Computed values

Formula, Space group, Method, ⟨ε_static⟩, Mean polar optical phonon energy [meV], Mean energy of the phonon modes ⟨Eph⟩ [meV]
zinc-blende BeS, F-43m, r²SCAN, 7.1, 83, 50
cubic ordered CdTe0.75Se0.25, P-43m, r²SCAN, 10.5, 22, 13